* BaSr2Zn (P4mm, #99): optB88-vdW mean density of states in a window of roughly ±0.4 eV centred on E_F 1.026 states/eV per atom
* Pt7Sn (Fm-3m, #225), neutral Pt-on-Sn antisite, 32-atom cell: r2SCAN mean density of states in a window of roughly ±0.4 eV centred on E_F 1.107 states/eV per atom
* ScHfZr6 (P-6m2), neutral Zr interstitial, 24-atom cell: r²SCAN+SOC mean density of states in a window of roughly ±0.4 eV centred on E_F 0.988 states/eV per atom
* HfPt2NiSi4 (Pm, #6): BLYP mean density of states in a window of roughly ±0.4 eV centred on E_F 0.357 states/eV per atom
* Co3NiSe2S6 (C2/m): rVV10 mean density of states in a window of roughly ±0.4 eV centred on E_F 0.684 states/eV per atom, ΔE_mix vs. C2/m Co3NiSe8 and C2/m Co3NiS8 5.037 meV atom⁻¹
* Y5ScAl4 (P4/mmm, #123): LDA mean density of states in a window of roughly ±0.4 eV centred on E_F 0.775 states/eV per atom
* ordered Ga0.8Al0.2As0.1P0.1Sb0.8 (Cm, #8): MS-PBEl mean density of states in a window of roughly ±0.4 eV centred on E_F 0.044 states/eV per atom
* WS2 (R-3m): r²SCAN+D3(BJ) mean density of states in a window of roughly ±0.4 eV centred on E_F 0.393 states/eV per atom
* IrSn2 (Fm-3m, #225), Ni atom occupying a Sn lattice site, 1 in 16: TM mean density of states in a window of roughly ±0.4 eV centred on E_F 0.502 states/eV per atom
* Ta2MoVS8 (Pmm2, #25), neutral S vacancy (next to 1 Mo and 2 Ta), 24-atom cell: LDA mean density of states in a window of roughly ±0.4 eV centred on E_F 0.578 states/eV per atom, electron spin polarization in an energy window around E_F -3.58 %, total magnetization of the cell 1.852 μB, largest local magnetic moment (spin contribution) 0.624 μB
* Ti3Zn2Ga (C2/m, #12), Cd atom occupying a Ga lattice site, 1 in 6: BEEF-vdW mean density of states in a window of roughly ±0.4 eV centred on E_F 0.946 states/eV per atom
* Ba3LaFe2O9 (P-3m1, #164): r2SCAN mean density of states in a window of roughly ±0.4 eV centred on E_F 0.147 states/eV per atom, electron spin polarization in an energy window around E_F 86.79 %, largest local magnetic moment (spin contribution) 2.989 μB
* PtAu3 (Pmm2, #25), Zn atom occupying a Pt lattice site, 1 in 8: r²SCAN+rVV10 mean density of states in a window of roughly ±0.4 eV centred on E_F 0.359 states/eV per atom
* hexagonal close-packed Ru, substitutional As, 1 in 36: r²SCAN+SOC mean density of states in a window of roughly ±0.4 eV centred on E_F 0.819 states/eV per atom
* AuCu3-type PuAl3, neutral Pu vacancy, 32-atom cell: LDA mean density of states in a window of roughly ±0.4 eV centred on E_F 1.038 states/eV per atom, electron spin polarization in an energy window around E_F -6.95 %, total magnetization of the cell 4.033 μB, largest local magnetic moment (spin contribution) 4.806 μB
* Ta5Nb5C2N3 (P3m1, #156), W atom occupying a Ta lattice site (site 1 of 5), 20% W: r2SCAN mean density of states in a window of roughly ±0.4 eV centred on E_F 0.393 states/eV per atom
* Nb4InSiC2 (P-6m2, #187), neutral Si-on-In antisite, 32-atom cell: HISS mean density of states in a window of roughly ±0.4 eV centred on E_F 0.333 states/eV per atom
* LaAu3As2 (P-1, #2), Lu atom occupying a La lattice site, 1 in 4: BEEF-vdW mean density of states in a window of roughly ±0.4 eV centred on E_F 0.214 states/eV per atom
* Y4ZrSi3 (P-31m, #162): PBEsol mean density of states in a window of roughly ±0.4 eV centred on E_F 0.781 states/eV per atom
* CoFe (P-3m1, #164), Mn atom occupying a Co lattice site (site 2 of 3), 1 in 18: r²SCAN+rVV10 mean density of states in a window of roughly ±0.4 eV centred on E_F 0.422 states/eV per atom, electron spin polarization in an energy window around E_F -42.19 %, total magnetization of the cell 85.88 μB, largest local magnetic moment (spin contribution) 3.362 μB
* Au3CuSn4 (P-3m1), Bi substituting for Sn (site 1 of 4), 1 in 24: r2SCAN mean density of states in a window of roughly ±0.4 eV centred on E_F 0.344 states/eV per atom
* ordered HfTa0.25Nb0.75N2 (Pm, #6), neutral Ta-on-Nb antisite (site 1 of 3), 32-atom cell: HSE06 mean density of states in a window of roughly ±0.4 eV centred on E_F 0.180 states/eV per atom
* Fe2SnBiO6 (R3, #146): BEEF-vdW (remark: not the ground state) mean density of states in a window of roughly ±0.4 eV centred on E_F 0.451 states/eV per atom, electron spin polarization in an energy window around E_F -96.52 %, largest local magnetic moment (spin contribution) 3.825 μB
* BaMg2AgZn (I4mm): optB88-vdW mean density of states in a window of roughly ±0.4 eV centred on E_F 0.670 states/eV per atom